{"formula": "Mg(CN)2", "sg": "P-43m", "xc": "G₀W₀@r2SCAN", "theoretical Eg^dir (G0W0+SOC) [eV]": 11.32, "theoretical G₀W₀+SOC gap difference Eg(direct) − Eg(fundamental) [eV]": 0.13}
{"formula": "InGa11B4O24", "sg": "Pm", "xc": "G₀W₀@r2SCAN (with r2SCAN's spin-orbit coupling added)", "theoretical Eg^dir (G0W0+SOC) [eV]": 5.61, "theoretical G₀W₀+SOC gap difference Eg(direct) − Eg(fundamental) [eV]": 0.11}
{"formula": "RbTl3(TeO3)2", "sg": "P63/m", "xc": "G₀W₀@r2SCAN (with r2SCAN's spin-orbit coupling added)", "theoretical Eg^dir (G0W0+SOC) [eV]": 3.93, "theoretical G₀W₀+SOC gap difference Eg(direct) − Eg(fundamental) [eV]": 0.29}
{"formula": "lithium platinum hydride Li2PtH6", "sg": "Fm-3m", "xc": "G₀W₀@r2SCAN (with r2SCAN's spin-orbit coupling added)", "theoretical Eg^dir (G0W0+SOC) [eV]": 6.44, "theoretical G₀W₀+SOC gap difference Eg(direct) − Eg(fundamental) [eV]": 1.53}